Calculated properties

tetragonal Sc-Pd-In compound ScPd5In2 (space group I4/mmm), Sc_{In}× defect, 32-atom cell, from the pure elements | HSE06 (remark: doubtful: it includes the strain energy of another functional's geometry) | formation energy E_f: -1.1 eV
monoclinic Al5As6Ga2P (space group Cm), V_{Al}× defect (site 4 of 5), 28-atom cell, from the pure elements | HSE06 (remark: doubtful: it includes the strain energy of another functional's geometry) | formation energy E_f: 5.2 eV
tetragonal platinum rhodium sulfide PtRh2S4 (space group I41/amd), Xe_{i}× defect, 28-atom cell, from the pure elements | r²SCAN | formation energy E_f: 7.7 eV
Sr2Au3AgGa4 (space group P-4m2), neutral Au vacancy (5-fold site), 30-atom cell, from the pure elements | vdW-DF-C09 (remark: doubtful: it includes the strain energy of another functional's geometry) | formation energy E_f: 1.5 eV
YNiGe (space group Pnma), neutral Ni-on-Ge antisite, 24-atom cell, from the pure elements | r2SCAN+rVV10 | formation energy E_f: 2.0 eV
monoclinic BaCaGeS4 (space group P21/m), V_{Ca}× defect, 56-atom cell, from the pure elements | WC (remark: doubtful: it includes the strain energy of another functional's geometry) | formation energy E_f: 6.9 eV
trigonal Ni-Cu-Zn compound NiCu2Zn3 (space group P-3m1), Cu_{Zn}× defect (next to 7 Cu and 1 Ni), 36-atom cell, from the pure elements | LDA (remark: doubtful: it includes the strain energy of another functional's geometry) | formation energy E_f: 0.4 eV
triclinic cadmium tin selenide CdSnSe2 (space group P-1), Sn_{i}× defect, 24-atom cell, from the pure elements | PET-MAD-S 1.6 (machine-learned potential) | formation energy E_f: 2.3 eV
hexagonal hafnium titanium antimonide Hf3Ti2Sb3 (space group P63/mcm), Hf_{Ti}× defect, 32-atom cell, from the pure elements | r²SCAN | formation energy E_f: 0.3 eV
tetragonal Fe-Zn-Al compound Fe2ZnAl (space group I4/mmm), V_{Fe}× defect, 36-atom cell, from the pure elements | SCAN+rVV10 (remark: doubtful: it includes the strain energy of another functional's geometry) | formation energy E_f: 1.5 eV
orthorhombic gallium aluminum arsenide Ga6AlAs7 (space group Imm2), V_{Ga}× defect (site 3 of 3), 28-atom cell, from the pure elements | PET-OMAD-S (machine-learned potential) | formation energy E_f: 3.1 eV
tetragonal Fr-Rb-Au compound FrRb2Au3 (space group P4/mmm), V_{Au}× defect (next to 6 Au, 4 Fr and 4 Rb), 24-atom cell, from the pure elements | GGA-PBEsol | formation energy E_f: -0.2 eV
trigonal ordered Mg0.25Zn0.75S0.75Te0.25 (space group P3m1), Te_{S}× defect (site 3 of 6), 48-atom cell, from the pure elements | r²SCAN | formation energy E_f: 0.9 eV
monoclinic ordered In0.25Al0.75P0.25As0.75 (space group Pm), P_{i}× defect, 32-atom cell, from the pure elements | rMS-RPBEl (remark: doubtful: it includes the strain energy of another functional's geometry) | formation energy E_f: 3.1 eV
orthorhombic zirconium gallium antimonide Zr5Ga2Sb (space group Fmmm), Ga_{Sb}× defect, 32-atom cell, from the pure elements | r²SCAN | formation energy E_f: 1.2 eV
monoclinic strontium ruthenium copper oxide SrRuCuO5 (space group C2/c), V_{Cu}× defect, 32-atom cell, from the pure elements | HSE06 (remark: doubtful: it includes the strain energy of another functional's geometry) | formation energy E_f: 1.5 eV
monoclinic Ge3Si7Sn2 (space group Pm), Si_{Sn}× defect (next to 4 Si), 24-atom cell, from the pure elements | PET-MAD-S 1.6 (machine-learned potential) | formation energy E_f: -0.3 eV
monoclinic ordered Mg0.5Cd0.5Se0.75Te0.25 (space group Cm), Cd_{i}× defect, 32-atom cell, from the pure elements | GGA-PBEsol | formation energy E_f: 2.1 eV
tetragonal sodium silver indium telluride NaAgIn2Te4 (space group I-4), Ag_{In}× defect (site 2 of 2), 32-atom cell, from the pure elements | TM (remark: doubtful: it includes the strain energy of another functional's geometry) | formation energy E_f: 2.1 eV
Nb3Br8, neutral Br vacancy (site 2 of 4) in a sheet, 33-atom cell, Br-rich | rev-vdW-DF2 (remark: doubtful: it includes the strain energy of another functional's geometry) | formation energy E_f: 3.8 eV
cubic Ta-Al compound TaAl7 (space group Fm-3m), Al_{Ta}× defect, 64-atom cell, Al-rich | WC (remark: doubtful: it includes the strain energy of another functional's geometry) | formation energy E_f: -0.4 eV
trigonal C2S2Sc3Y (space group P3m1), V_{C}× defect (next to 3 Sc and 3 Y), 32-atom cell, from the pure elements | r²SCAN | formation energy E_f: 1.8 eV
Pt6PdSn (space group P4/mmm), neutral Sn vacancy, 32-atom cell, from the pure elements | PET-OMat-S (machine-learned potential) | formation energy E_f: 2.1 eV
Ti4ZnN2 (space group Cmcm), neutral Ti vacancy (3-fold site), 42-atom cell, from the pure elements | HSE06 (remark: doubtful: it includes the strain energy of another functional's geometry) | formation energy E_f: 3.2 eV